In5P4As in I-4; DFT-r2SCAN; bulk modulus 66 GPa